Calculated properties

Compound & Symmetry & Theory & Result \\
\hline
pseudo-hollandite Cr₅TlSe₈ & - & r2SCAN meta-GGA & E(trial's own order) − E(lowest order found, collinear or not) 0.0 meV per magnetic atom; energy gain of noncollinear order at fixed geometry 0.0 meV per magnetic atom; noncollinear (NCL) energy gain ΔE vs. the lowest collinear (CL) state 0.0 meV per magnetic atom; noncoplanar energy gain ΔE vs. the lowest collinear or coplanar spin arrangement 0.0 meV per magnetic atom; E_FM − E_min (minimum over collinear and non-collinear orders) 0.0 meV per magnetic atom; μ₀M (noncollinearity allowed) 0.57 T \\
MnSrOS & P6₃mc & r2SCAN meta-GGA & E(trial's own order) − E(lowest order found, collinear or not) 12.0 meV per magnetic atom; energy gain of noncollinear order at fixed geometry 11.4 meV per magnetic atom; angle between moments on the nearest non-collinearly aligned neighbours 120 deg; noncollinear (NCL) energy gain ΔE vs. the lowest collinear (CL) state 10.3 meV per magnetic atom; noncoplanar energy gain ΔE vs. the lowest collinear or coplanar spin arrangement 0.0 meV per magnetic atom; E_FM − E_min (minimum over collinear and non-collinear orders) 109 meV per magnetic atom \\
V₅TlSe₈ & Cm & r2SCAN meta-GGA & E(trial's own order) − E(lowest order found, collinear or not) 0.0 meV per magnetic atom; energy gain of noncollinear order at fixed geometry 0.0 meV per magnetic atom; noncollinear (NCL) energy gain ΔE vs. the lowest collinear (CL) state 0.0 meV per magnetic atom; noncoplanar energy gain ΔE vs. the lowest collinear or coplanar spin arrangement 0.0 meV per magnetic atom; E_FM − E_min (minimum over collinear and non-collinear orders) 0.0 meV per magnetic atom; μ₀M (noncollinearity allowed) 0.39 T \\
NaMnInS3 & Cmcm & r2SCAN meta-GGA & E(trial's own order) − E(lowest order found, collinear or not) 0.0 meV per magnetic atom; energy gain of noncollinear order at fixed geometry 0.0 meV per magnetic atom; noncollinear (NCL) energy gain ΔE vs. the lowest collinear (CL) state 0.0 meV per magnetic atom; noncoplanar energy gain ΔE vs. the lowest collinear or coplanar spin arrangement 0.0 meV per magnetic atom; E_FM − E_min (minimum over collinear and non-collinear orders) 108 meV per magnetic atom; μ₀M (noncollinearity allowed) 0.00 T \\